DFT results

r2SCAN meta-GGA predicts that BiGdSe3 [Pnma, No. 62] (remark: the magnetic order is undecided) has a magnetic moment of 0.0 Bohr magnetons per atom. r2SCAN+U predicts that Fe4Nd2Ba2O11 [Cmmm, No. 65] (remark: 4f moments left out) has a magnetic moment of 0.0 Bohr magnetons per atom. r2SCAN+rVV10 gives Ga2AgLi [P4/mmm, No. 123] a magnetic moment of 0.0 Bohr magnetons per atom. r2SCAN+rVV10 predicts that Sn4PbTe5 [I4/mmm, No. 139] has a magnetic moment of 0.0 Bohr magnetons per atom.